Simulation summary

Calculations on a Co-on-Ga substitution in monoclinic CaGa2O4 with the study of a defect (r2SCAN, against HSE06's band edges) yield a defect's formation energy in mid-gap, under the growth that favours it of 0.79 eV. With the study of a defect (r2SCAN, against HSE06's band edges), we obtain for an O self-interstitial in Y2MoO6 (space group C2/c, #15) a defect's formation energy in mid-gap, under the growth that favours it of 2.45 eV and an interstitial's formation energy in mid-gap, from its element of 1.35 eV.